Nb₆WPd (No. 139) / mBEEF / average volume per atom 16.9 Å3/atom
BiGa₂FeO₆ (No. 146) / HSE06 hybrid DFT (remark: not the ground state) / average volume per atom 11.0 Å3/atom